Simulation summary

Calculations on Hf<sub>Si</sub>-N<sub>O</sub> in α-quartz SiO<sub>2</sub> (P3<sub>2</sub>21, no. 154) (ground-state structure at each charge state q) with r2SCAN (remark: the pair may not be bound; not checked against measurements) yield a relaxation volume of the defect with charge 0 of 24.4 Å3.
Calculations on perovskite BaZrO3 with 1 Si for Zr in 8 formula units (stress-free, space group Cm, pseudocubic axes a ≤ b ≤ c) with r2SCAN+rVV10 (remark: not checked against measurements; functionals disagree on how polar it is; the cell is polar, so this may be a frozen ferroelectric's response; its symmetry isn't settled; includes local shifts around the defects) yield an ionic polarisation using formal charges of 6.1 μC cm⁻².
Calculations on C<sub>O</sub>-Cl<sub>O</sub> in m-ZrO<sub>2</sub> (charge 0, spin 1/2, on the O site with 4 Zr at a mean 2.21 Å and the O site with 3 Zr at a mean 2.09 Å, about C1 symmetry, nucleus: Zr with 6 O at 2.09 to 2.23 Å, 1 C at 2.27 Å and 1 Cl at 3.24 Å, 2.27 Å from the atom with the most spin) with DD-PBE0 on HSE06 geometries (remark: this charge is never the stable one; the isotropic part is numerically unsure by about 3 MHz; the isotropic part lacks core polarization) yield a ⁹¹Zr Fermi contact term A<sub>iso</sub> of 7.56 MHz.
With r2SCAN on HSE06 geometries, we obtain for Pd on Al's site in wurtzite AlN (P63mc) (charge +2, spin 1/2, about Cs symmetry, nucleus: Al with 4 N at 1.86 to 1.90 Å, 3.21 Å from the atom with the most spin, mean of 2 alike) (remark: the isotropic part lacks core polarization) a ²⁷Al Fermi contact coupling A<sub>iso</sub> of -2.38 MHz and a b(²⁷Al) = (A<sub>∥</sub> − A<sub>iso</sub>)/2 of 1.59 MHz.
Calculations on the reaction Ti(CH3)2Cp2* → Ti(CH2)(CH3)Cp2* + H* on Si-terminated C54-TiSi2(111) precovered with 2.8 (Cp) per nm² (1.82 nm² surface supercell) with harmonic transition-state theory on rev-vdW-DF2 (remark: this method missed its lab check on clean surfaces' barriers; the layer rearranges into a higher form than its reference, and a lower one may exist; may be too fast, as any rise to the separated fragments isn't counted) yield a base-10 logarithm of the forward reaction rate constant in s⁻¹ at 200 °C of 1.3, a base-10 logarithm of the forward reaction rate constant in s⁻¹ at 300 °C of 3.0 and a base-10 logarithm of the forward reaction rate constant in s⁻¹ at 400 °C of 4.3.
Calculations on the aqueous conversion of [Co(C7H3NO4)(H2O)3] (distorted octahedral, quartet, ligand bound by 2 carboxyl O and 1 ring N) to [Co(C7H3NO4)(H2O)2] (trigonal bipyramidal, quartet, ligand bound by 2 carboxyl O and 1 ring N) (balanced by liquid water; ligand, in any protonation state: dipicolinate) with LC-ωPBE-D3(BJ)/SMD//B3LYP-D4 with no outer waters (remark: not checked against measurements) yield a standard Gibbs energy difference (products − reactants) at 25 °C of 10.2 kJ/mol.
With optB88-vdW//rev-vdW-DF2, we obtain for the reaction CH<sub>3</sub>CH<sub>2</sub>OH* → CH<sub>3</sub>CH<sub>2</sub>O* + H* on Ru(0001) precovered with 1.3 hfac per nm² (1.59 nm² cell, hfac: hexafluoroacetylacetonate) (remark: the same calculation in rev-vdW-DF2 missed its lab check on clean surfaces' barriers; the barrier may be too high, as the path starts above the reactants' lowest state; the clean surface's cell may differ in width) a coverage-induced shift of the transition-state energy from its clean-surface value, both relative to the gas phase of -0.06 eV.
Calculations on the Zn<sub>Ti</sub> defect in anatase TiO<sub>2</sub> (I4<sub>1</sub>/amd, no. 141) (charge -1, spin 1/2, about C2v symmetry, nucleus: O with 2 Ti at 2.07 Å and 1 Zn at 2.21 Å, with the most spin) with PBEsol on HSE06 geometries (remark: this charge is never the stable one) yield a ¹⁷O isotropic hyperfine coupling constant of -27.6 MHz, a ¹⁷O dipolar hyperfine coupling T (A∥ = a<sub>iso</sub> + 2T) of -104 MHz, a ¹⁷O quadrupolar coupling constant C<sub>Q</sub> of -10.8 MHz and a spin density integrated over the atom's Voronoi cell of 0.723 electrons.